First-principles data

[SevenNet-0 (machine-learned potential)] S4 Se1 Sn2 Te3 Zr2 (space group Pm), m/n superlattice, m = 2, n = 2: volume = 28 Å³/atom
[DFT (PBE)] Bi1 Na2 S3 Sb1 Te1 (space group Cm), m/n superlattice, m = 3, n = 3: energy of formation = -0.6 eV/atom
[SevenNet-0+D3(BJ) (machine-learned potential)] As3 Ga2 In2 Sb1 (space group R3m): energy of formation = -0.2 eV/atom
[WC] Ge1 Si1 (space group Pmma), m/n superlattice, m = 4, n = 4: calculated band gap = 0.4 eV; vs experiment: Si0.5Ge0.5 (alloy, amorphous): optical gap 1.45 eV (film, hydrogenated a-Si,Ge:H, about 50 at.% Ge, glow discharge, Tauc plot)
[DFT (PBE)] Ge1 Pd1 Pt1 Si1 Ti2 (space group Pmm2), m/n superlattice, m = 1, n = 1: mean distance from Pd to its 8 nearest neighbours = 2.564 Å
[SevenNet-l3i5 (machine-learned potential)] Mg3O2S (space group P-3m1): elastic constant C44 = 57.82 GPa
[SevenNet-0 (machine-learned potential)] Ba2 Nb1 O6 Ti1 (space group P4/mmm): bulk modulus = 157 GPa
[rev-vdW-DF2] Hf1 S4 Se4 Sn2 Zr1 (space group P3m1), m/n superlattice, m = 2, n = 2: volume = 25 Å³/atom
[r2SCAN meta-GGA] L10 NiPd (space group P4/mmm), m/n superlattice, m = 1, n = 1: density of states within about 0.4 eV of the Fermi level = 1.280 states/eV per atom, spin polarisation near the Fermi level = -77.35 %, largest spin moment on one atom = 0.923 μB
[DFT (PBE)] TaNbAsP (space group Cm), 1 + 1 superlattice: energy of formation = -0.8 eV/atom
[DFT (PBEsol)] Cr (space group Im-3m): density of states within about 0.4 eV of the Fermi level = 0.740 states/eV per atom, Drude plasma energy (mean over directions) = 7.357 eV, resistivity times mean free path, ρλ (mean over directions) = 5.707 10⁻¹⁶ Ω m²
[rev-vdW-DF2] galena (PbS): hole mass (harmonic mean over directions) = 0.132 m_e; vs experiment: hole mass 0.1 m_e (approximate)
[DFT (PBEsol)] Co1 Fe4 Ni1 Pt2 (space group Pmmm), m/n superlattice, m = 2, n = 2 (remark: doubtful): density of states within about 0.4 eV of the Fermi level = 0.944 states/eV per atom, spin polarisation near the Fermi level = -36.58 %, largest spin moment on one atom = 2.692 μB
[DFT-LDA] Ta2W2Se7S (space group Cm), 1 + 1 superlattice (remark: doubtful): density of states within about 0.4 eV of the Fermi level = 0.359 states/eV per atom
[r2SCAN meta-GGA] Ti3AlC (space group Pm-3m) (remark: doubtful: it includes the strain energy of another functional's geometry): energy of formation = -0.7 eV/atom
[MACE-MPA-0 (machine-learned potential)] Ge3 Si3 Sn2 (space group Pm), m/n superlattice, m = 1, n = 1: shear modulus (Hill average) = 31.17 GPa, Young's modulus (Hill average) = 80.42 GPa, Poisson's ratio (Hill average) = 0.290, Vickers hardness (empirical estimate) = 4.707 GPa, longitudinal speed of sound in a polycrystal = 4.855 km/s, transverse speed of sound in a polycrystal = 2.640 km/s